Task: estimate the DFT (r2SCAN) result for Sr6C (C2/m).
Answer: ΔE$_{f}$ -0.04 eV per atom

Q: What does DFT (r2SCAN) give for BaWF8 (Pna21)?
A: The magnetic moment is 0.00 Bohr magnetons per atom.

Task: estimate the r2SCAN+U result for AgFe$_{4}$F$_{14}$ (P$\bar{1}$).
Answer: elastic shear modulus 25 GPa and Young's modulus E 54 GPa

Task: estimate the diffusion Monte Carlo on cohesion (with LDA's fixed nodes) result for SrI$_{2}$ (Pbca).
Answer: diffusion Monte Carlo cohesive energy 3.48 eV per atom
As measured, SrI2 (Pbca) has a cohesive energy of 3.23 eV per atom (heats of formation).

Task: estimate the r2SCAN+rVV10 result for Fe$_{2}$Ga$_{2}$Te$_{5}$ (C2).
Answer: ρ$_{calc}$ 5.78 g cm⁻³, decomposition energy (negative if stable) 26 meV per atom and cohesive energy 3.39 eV per atom

Q: What does HSEsol give for Na4Li7Cu3SnTe9 (C2221)?
A: The ΔE$_{f}$ is -0.80 eV per atom.

Q: What does DFT (r2SCAN) give for Ta4Fe4Ru4Al3Sn (P-43m) (remark: the magnetic order is undecided)?
A: The largest site-resolved magnetic moment is 1.65 μ_B, the μ_0M_s is 0.02 T, the abs(P(E$_{F}$)) is 27 % and the ferromagnetic stabilization energy relative to the lowest competing magnetic order is 4 meV per magnetic atom.

Task: estimate the DFT (r2SCAN) result for Hf$_{2}$GeO$_{2}$ (I4/mmm).
Answer: ρ$_{calc}$ 10.73 g cm⁻³, decomposition energy (negative if stable) 194 meV per atom, cohesive energy 6.82 eV per atom and DOS at the Fermi level 0.29 per eV per atom

Q: What does DFT (r2SCAN) give for the (111) Co$_{5}$Al$_{4}$Si surface (P4/mmm)?
A: The E$_{surf}$ is 2.33 J/m^2.

Q: What does r2SCAN+rVV10 give for Ba$_{2}$Sr$_{2}$BeO$_{5}$ (P$\bar{1}$)?
A: The ΔE$_{f}$ is -2.93 eV per atom.

Q: What does DFT (r2SCAN) give for GeNbO4 (P-1)?
A: The average volume per atom is 15.4 Å^3/atom.

Q: What does DFT (r2SCAN) give for Pd$_{5}$Ag$_{2}$Si$_{3}$ (P$\bar{1}$)?
A: The magnetic moment is 0.00 Bohr magnetons per atom.

Task: estimate the DFT (r2SCAN) result for SrGa2Sn3 (P42/mmc).
Answer: magnetic moment 0.00 Bohr magnetons per atom

Task: estimate the HSE06 with spin-orbit coupling result for LiInS$_{2}$ (Pnnm).
Answer: offset of the lowest direct bandgap above the fundamental bandgap (HSE06 hybrid functional with spin–orbit interaction) 0.05 eV and HSE06 energy gap without minus with spin-orbit interaction 0.00 eV

Q: What does r2SCAN+U+rVV10 give for Co2Sb2O5 (I41/a)?
A: The ΔE$_{f}$ is -1.30 eV per atom.

Q: What does the RPA on formation and cohesion (on r2SCAN's orbitals) give for As2O5 (C2/c)?
A: The E$_{f}$ (RPA) is -1.26 eV per atom and the E$_{coh}$ (RPA) is 3.82 eV per atom.
When As2O5 (P212121) is measured, the formation enthalpy is -914.6 kJ/mol (298 K) and the cohesive energy is 4.32 eV per atom.

Task: estimate the r2SCAN+rVV10 result for K5Ti6Te12 (Pm).
Answer: theoretical E$_{g}$ 0.00 eV

Q: What does B3LYP give for SrLaAlTiO$_{6}$ (F$\bar{4}$3m)?
A: The average volume per atom is 11.6 Å^3/atom.

Task: estimate the r2SCAN+rVV10 result for Y2Te2S (R-3m).
Answer: theoretical E$_{g}$ 0.77 eV

Q: What does hybrid DFT (HSE06) give for Ca$_{5}$P$_{3}$ (Pnma)?
A: The theoretical E$_{g}$ is 0.90 eV.

Q: What does DFT (PBEsol) give for Mg$_{2}$Ta$_{3}$Be$_{12}$C$_{10}$ (P4/mmm)?
A: The lowest Γ-point optical vibrational wavenumber is 72 cm^-1 and the highest zone-centre vibrational wavenumber excluding the longitudinal-optical (LO) shift is 949 cm^-1.

Q: What does r2SCAN+U give for Cu2GeO4 (P42/mcm)?
A: The incompressibility is 108 GPa.

Q: What does r2SCAN+rVV10 give for NiAuO2(NO3) (C2)?
A: The ΔE$_{f}$ is -0.46 eV per atom.

Q: What does DFT (r2SCAN) give for Li$_{4}$Si$_{3}$(BF$_{4}$)$_{4}$F$_{12}$ (R3)?
A: The ρ$_{calc}$ is 1.98 g cm⁻³, the decomposition energy (negative if stable) is 17 meV per atom and the cohesive energy is 5.02 eV per atom.

Q: What does r2SCAN+rVV10 give for MnBi$_{2}$ (P$\bar{3}$m1)?
A: The ΔE$_{f}$ is 0.13 eV per atom.

Task: estimate the DFT (r2SCAN) result for cubic BAs (F-43m).
Answer: ΔE$_{f}$ -0.10 eV per atom

Task: estimate the rev-vdW-DF2 result for Hf$_{25}$Te$_{52}$ (R$\bar{3}$).
Answer: average volume per atom 30.8 Å^3/atom

Q: What does r2SCAN+rVV10 give for NaAlTe$_{2}$ (I$\bar{4}$2d)?
A: The average volume per atom is 33.0 Å^3/atom.

Q: What does r2SCAN+U give for V$_{4}$SiO$_{6}$ (Pnma)?
A: The magnetic moment is 0.00 Bohr magnetons per atom.

Q: What does r2SCAN+U give for GdNi3O6 (C2/m)?
A: The incompressibility is 132 GPa.

Q: What does r2SCAN+rVV10 give for BiMg$_{2}$Se$_{3}$F (P$\bar{6}$m2)?
A: The ρ$_{calc}$ is 5.96 g cm⁻³, the decomposition energy (negative if stable) is 256 meV per atom and the cohesive energy is 3.53 eV per atom.

Q: What does DFT (r2SCAN) give for CsNaLiYBi$_{2}$ (Pbcm)?
A: The magnetic moment is 0.00 Bohr magnetons per atom.